Calculated properties

The nearest metal to an H on metal at interstitial H (charge -1) in amorphous oxide with a metal composition of In:Ga:Zn = 2:2:1 was studied in HSE06 ΔSCF on r2SCAN geometries (remark: not checked against measurements; a learned potential made the glass; without the cell's charged background, about 0.2 eV higher per unit of positive charge; some sites include a lasting rearrangement of the glass; most sites probably have a lower form), where its lowest shift in Zn 2p core-electron binding energy (ΔCEBE) among 7 zinc sites, measured from the zinc mean in the defect-free film equals -0.43 eV and its Zn 2p binding energy minus its mean over Zn atoms in the defect-free film, highest of 7 sites where the atom in question is Zn equals 0.73 eV.
the appearance of F⁺ from gaseous RhF6 under electron impact (co-products: RhF5 + 2 e⁻) was studied in ωB97M-V//ωB97X-D3(BJ) (remark: not checked against measurements; far from the other functionals), where its thermodynamic energy threshold E_thr at 0 K equals 19.03 eV.
An ordered monolayer of the thiol C2H6S (R-SH → RS* + ½ H2, R = ethyl) on Ni(111) (clean surface) (1-molecule cell, 3.85 molecules/nm²) was studied in r2SCAN+rVV10 on rev-vdW-DF2 geometries (remark: this kind of calculation missed its lab check; such changes were mostly too negative), where its work function change upon coating equals -1.91 eV.
Within r2SCAN on r2SCAN+rVV10 geometries, the adsorbed product of the step OH* + EtSH → SEt* + H2O on In2O3(111) (bixbyite, hydroxylated, bridging OH: 3.4 nm⁻²) (adsorbed at a surface density of 0.56 × 10¹⁴ per cm²) (remark: the product may have lower forms) is found to have a vacuum level with the adsorbate relative to that of the adsorbate-free surface of 0.04 eV.
Within PBE0-D4//rev-vdW-DF2, gaseous PbBr2 in the saturated vapor over solid PbBr2 (chain structure, space group Pnma, 4 formula units per primitive cell) (remark: the same calculation in rev-vdW-DF2 missed its lab check on differences between like compounds; melting and decomposition are ignored; the crystal's vibrations may need more k-points) is found to have a mol. frac. at temp. where VP is 1 Torr of 0.99.
Within RPBE on rescaled r2SCAN geometries, a free-standing (101) nanofilm (thickness 0.75 nm) of tetragonal copper dialuminide in I4/mcm (conduction along [010] at 300 K, slab of 12 atomic layers cleaved to leave Al 0.34 Å above the underlying Cu plane on each face, ordered array of 4.3 H adatoms per nm² on the upper face) (remark: not checked against measurements) is found to have a Sharvin conductance per unit width of 4.68 G₀/nm, a Sharvin conductance per unit area of 0.475 ×10¹⁵ S/m², a ballistic conductance per area normalized to the bulk value of 0.504, a conductivity normalised by its bulk value at the same constant τ of 0.286 and a ballistic conductance normalised by that of the bare film for the same transport direction of 0.716.
Within transition-state theory on optB88-vdW//r2SCAN+rVV10, methoxo(methyl)bis(methylcyclopentadienyl)hafnium adsorbed on a full inhibitor layer of butanethiol (bound by BuSH → C4H9S* + ½ H2; 6.1 per nm²), less one molecule per cell, on bare (111) face of copper (in-plane cell area 1.48 nm²) (remark: not checked against measurements; with estimated vibrations) is found to have a log10(k_des/s⁻¹) for molecular desorption at 150 °C of 8.8, a log10(k_des/s⁻¹) for molecular desorption at 250 °C of 10.7 and a log10(k_des/s⁻¹) for molecular desorption at 350 °C of 12.0.
Within r2SCAN-D4/SMD//B3LYP-D4 with 12 explicit outer waters, the conversion of [Mg(H2O)6]²⁺ to the neutral complex [Mg(SO4)(H2O)5] in aqueous solution by uptake of SO4²⁻ and loss of H2O (ligand, in any protonation state: sulfate) (remark: the same calculation in ωB97M-V/SMD missed its lab check; the method's mean absolute error on like measurements is 1.9 log units) is found to have a log10 of the association constant at 25 °C of 3.2.
The etch step (*O)3SiF + H2O(g) → (*O)2SiF(OH) + *OH (H2O breaking the Si-O back bond) on a-SiO2 (1.4 free OH nm⁻²) (Si center, neighbors before reaction F (1.58 Å), O (1.62 Å), O (1.64 Å) and O (1.66 Å), scission of the 1.66 Å bond, 1.45 nm² cell) was studied in transition-state theory on r2SCAN+rVV10 (remark: this method missed its lab check on barriers; a higher saddle may lie on the way; one patch of a glass that a learned potential made; one site of one small amorphous model; the surface is metastable, as it has a lower form), where its log10 of the forward rate per vacant site (s⁻¹) from the gas at a reactant partial pressure of 1 Torr and 250 °C equals 2.3, its log10 of the forward rate per vacant site (s⁻¹) from the gas at a reactant partial pressure of 1 Torr and 600 °C equals 2.2, its log10 k (k in s⁻¹, reaction from the adsorbed state, 25 °C) equals 1.2, its log10 k (k in s⁻¹, reaction from the adsorbed state, 250 °C) equals 5.7 and its log10 k (k in s⁻¹, reaction from the adsorbed state, 600 °C) equals 8.1.
the reaction Br2 + S(GeH3)(GeH2OH) → SBr(GeH3) + GeH2Br(OH) in aqueous solution (1 molar in pure water, molecules treated as undissociated, explicit solvent omitted) was studied in PBE0-D3(BJ)/SMD//B3LYP-D4 (remark: checked against only a few measurements), where its reaction free energy at 25 °C equals -72.3 kJ/mol.
As on Ga's site in ZnInGaO4 in R3m (ordered model, charge +2, no free-carrier scattering, 1e20 defects/cm³) was studied in r2SCAN + T-matrix and Boltzmann transport (remark: this method missed its lab check on dopants that give free carriers; the defect's scattering is probably a little low; the real, disordered material conducts heat much less well), where its mode-averaged phonon-defect scattering rate at ν = 0.5 THz equals 0.0088 ns⁻¹, its mode-averaged phonon-defect scattering rate at ν = 1 THz equals 0.12 ns⁻¹, its mode-averaged phonon-defect scattering rate at ν = 1.5 THz equals 0.55 ns⁻¹, its mode-averaged phonon-defect scattering rate at ν = 2 THz equals 1.8 ns⁻¹, its mode-averaged phonon-defect scattering rate at ν = 3 THz equals 27 ns⁻¹ and its mode-averaged phonon-defect scattering rate at ν = 4 THz equals 35 ns⁻¹.
Within HSE06 on r2SCAN+rVV10 geometries, Ga-substituted wurtzite Al0.75Sc0.25N (8.33% cation-site substitution) ((0001)-oriented film at -1% biaxial strain, single Al32Sc12Ga4N48 special quasirandom structure, lowest unconstrained polarization-switching path found for 48 formula units) (remark: not checked against measurements) is found to have a polarization reversal barrier of 81.9 meV per formula unit.
a cluster of 4 Ta atoms on the clean β-Mo2N(001) surface (most favorable lying-down configuration) was studied in PBEsol, where its shortest Ta-Ta distance in the cluster equals 2.69 Å, its nearest-neighbor distance to a surface N atom equals 1.98 Å, its net Bader charge of the cluster equals 1.20 e, its Hirshfeld-partitioned net spin moment on the supported cluster equals 0.0 Bohr magnetons and its adhesion energy of the cluster to the support, without cluster relaxation energy (positive = attractive) equals 16.14 eV.
Within ωB97M-V/C-PCM//B3LYP-D4, the aqueous oxidation of the Si-Si bond of SiH2-SiH2 in the ring SiH2(SiH2)5 (a cluster model of amorphous silicon) by HO2⁻ (3 further explicit waters, etchant at 1 mol/L, multistep oxidation) (remark: this method missed its lab check; the change with temperature is unreliable) is found to have a decadic logarithm of the Eyring–Polanyi rate per bond in s⁻¹ at 80 °C with etchant at 1 mol dm⁻³ of 5.1.
SiHF2(ads) → SiHF(ads) + F(ads) on the Mo(111) surface was studied in r2SCAN+rVV10//rev-vdW-DF2 (remark: the same calculation in rev-vdW-DF2 missed its lab check), where its forward activation barrier from the adsorbed reactant equals 0.50 eV.
Within r²SCAN, an N dangling bond (backed by two Si) near the interface of Si3N4 on the polar faces of Al0.25Ga0.75N (5.5 Å into the amorphous Si3N4 from interface 1, the metal face, (0001), of Al0.25Ga0.75N against Si3N4, total charge 0, reaction: N• + H2 → N-H + H) (remark: one path at one site in one model; the released atom ends up bonded, not free; the start is hardly a minimum; not checked against measurements) is found to have an EIS − E(DB⁰) − E(H2, gas) of 1.11 eV.
A C atom (bonded to 3 H and N; one of 8 alike) of intact adsorbed Zr(NMe2)4 on bare (0001) surface of α-Al2O3 (adsorbed at a surface density of 0.73 × 10¹⁴ per cm²) was studied in HSE06 ΔSCF on r2SCAN+rVV10 geometries (remark: its lab check passed, but had no case like this), where its C 1s BE (vs. E_vac of the adsorbate-free surface, one-point calibration to experiment) equals 290.64 eV.
Within harmonic transition-state theory on RPBE//rev-vdW-DF2, RuO4(a) → RuO3(a) + O(a) on the Ru(10-15) surface with a preadsorbed oxygen density of 8.9 atoms/nm² (slab cell with a surface area of 1.35 nm²) (remark: the barrier may be too high, as the path starts above the reactants' lowest state; the layer rearranges into a higher form than its reference, and a lower one may exist; the search may have missed a lower arrangement of the layer; the saddle is mainly another motion than the bond's breaking; may be too fast, as any rise to the separated fragments isn't counted) is found to have a log10 γ (reaction probability per gas-phase collision with the surface, no blocking by the layer, 300 °C) of 0.0.
Al(CH3)2F adsorbed on the Rh(111) surface was studied in optB88-vdW//rev-vdW-DF2 (remark: the same calculation in rev-vdW-DF2 missed its lab check; some starts fell apart, so it may be short-lived), where its adsorption energy ΔE_ads (exothermic negative) equals -1.88 eV and its E_f (vs. Al(s), CH4(g), HF(g), H2(g)) equals -2.21 eV.
H2 adsorbed on the W(110) surface was studied in rev-vdW-DF2, where its vibrational zero-point energy change accompanying adsorption equals 0.09 eV, its Bader charge on the adsorbate (net) equals -0.16 e, its Δφ on adsorption at 1.14 nm² per adsorbate equals -0.15 eV and its ω_max of the adsorbate (harmonic) equals 2421 cm⁻¹.
Al0.67Sc0.33N in the NaCl (B1) structure containing 2.08% gadolinium on the metal sites (fully relaxed, single Al31Sc16GdN48 SQS) was studied in HSE06 on r2SCAN+rVV10 geometries (remark: the same calculation in r2SCAN+rVV10 missed its lab check), where its ΔE vs. wurtzite (B4) equals 133.5 meV per formula unit.
Within RPBE//rev-vdW-DF2, Ir(CH2CCH2) adsorbed on Ir(111) (remark: the same calculation in rev-vdW-DF2 missed its lab check) is found to have an E_form (ref. Ir(s), CH4(g), H2(g)) of 4.73 eV.
Within PBE0-D3(BJ), the gas-phase reaction SOCl2 → SCl2 + O (remark: not checked against measurements) is found to have a bond dissociation enthalpy at 298 K of 428.4 kJ/mol and an entropy change of the reaction at 298 K and 1 bar of 135 J/(mol K).
Within LAK on r2SCAN+rVV10 geometries, As-doped 2H-MoS2 (P63/mmc, 6.25% of S sites substituted, 2.3×10²¹ cm⁻³) (periodically doped bulk layered solid, neutral dopants, cell held at the pristine r2SCAN+rVV10 size and shape, no spin-orbit interaction) (remark: the same calculation in HSE06 missed its lab check) is found to have a calculated energy gap change of the dopant-free host with an equal number of holes in a homogeneous neutralizing background of 0.011 eV, an optical effective mass for the same hole doping modelled by a uniform neutralising background instead of dopants of 0.978 m₀ and an unscreened plasma energy of the undoped host at the same hole concentration with a jellium background of 1.80 eV.